ordered LiCl0.25I0.75 (Cm), at 0.5 GPa; HSE06+D3(BJ); calculated minimum direct band gap 5.287 eV
wurtzite beryllium monosulfide; HSE06@PBE; calculated minimum direct band gap 6.217 eV
Si5Ge3 (P-43m), +1.2% biaxial strain in the (111) plane; PBE0@PBE; calculated minimum direct band gap 1.587 eV
rocksalt silver monoiodide; GW (G0W0@LDA); calculated minimum direct band gap 3.284 eV [observed: AgI (wurtzite, P63mc): band gap 2.8 eV (300 K)]